Calculations on one H substituting for O in amorphous InGaZnO4 (net charge +1, bond lengths: H-Zn 1.63 Å, H-In 2.09/2.44 Å, closest H-O contact: 2.63 Å) with DFT-r2SCAN (remark: a learned potential made the glass; this method's wavenumbers just missed their lab check) yield a top harmonic frequency among the H vibrations of 1579 cm-1 and a net Bader charge of H of -0.48 e.